First-principles data

transition-state theory on r2SCAN+rVV10 (no better than guessing on published processes) gives the initial uptake of bis(ethylcyclopentadienyl)ruthenium after the inhibitor ethanol (100 Pa; a full layer wherever it stays) on bare Co(0001) versus methylated amorphous SiO2 (SiOCH model) with 2.8 Si-CH3 per nm² and 1.4 OH per nm² (precursor pressure at the surface 10 Pa) (remark: this method missed its lab check on sticking probabilities; first steps on ideal surfaces, not a film's selectivity; one patch of a glass that a learned potential made; the limits are for a further step that takes 1 s or no time; the slab may have a lower form; this approach missed its lab check on selectivity; uptake on Co(0001) is rough; uptake on SiOCH is rough) a lower limit of log10 of the uptake rate on Co(0001) over that on SiOCH (150 °C) of -8.0 and a upper limit of log10 of the uptake rate on Co(0001) over that on SiOCH (150 °C) of -4.1.